First-principles data

IrCs4SO3 in Cm by DFT (LDA) (remark: doubtful: the smearing may have much effect on the result) → net magnetic moment μ 0.12 μB per atom
Ca2Al2Se5 in P-3m1, neutral Se interstitial, 36-atom cell, from the pure elements by DFT (LDA) (remark: doubtful: it includes the strain energy of another functional's geometry) → defect formation enthalpy ΔH_f 0.98 eV
Mg3Y3CuGe2 in P-62m by WC (remark: doubtful: it includes the strain energy of another functional's geometry) → formation enthalpy -0.63 eV/atom
V2Bi4O11 in P-1, molybdenum at the vanadium position, 1 in 4 by HISS → calculated electronic gap between occupied and empty levels 2.109 eV, total spin moment m_s of the cell 1 μ_B
Sc2SrS3O in Cmc21 by DFT-r2SCAN → hole conductivity effective mass (directional harmonic mean) 0.778 m₀, energy of mixing ΔE_mix (reference states: SrSc2O4 and SrSc2S4, both in space group Cmcm) 81.51 meV atom⁻¹
AgPd5(010) slab in Cmmm, 17.6 Å film by DFT-r2SCAN → surface energy 1.72 J m-2
SrGeN2(110) slab in I-42d, 8.0 Å film by DFT-HSE06 → electron affinity 1.74 eV
Al5Co in P-3m1, germanium at the aluminum position (site 2 of 3), 1 in 20 by DFT-PBEsol → substitution energy E_sub 0.28 eV
Sc4SbS3 in P63/mmc, arsenic at the antimony position, 1 in 6 by DFT-PBEsol → substitution energy E_sub -0.67 eV
β-RbCrCl3 in C2/m, (100) surface, 12.0 Å film by HISS (remark: not the ground state) → electron affinity 1.55 eV
UKF6(11-20) slab in R-3, 7.7 Å film by LDA+U → electron affinity 4.99 eV
MgNi2Sb in Fm-3m, (110) surface, 8.6 Å film by DFT-HSE06 → calculated E_g 0.00 eV